Simulation summary

compound & space group & system & functional & near-Fermi-level density of states (DOS, window half-width ≈ 0.4 eV) [states/eV per atom] \\
\hline
Cu$_{3}$Al$_{5}$ & Pmm2 & neutral Al on the Cu site (site 1 of 2), 32-atom supercell & DFT-PBE & 0.339 \\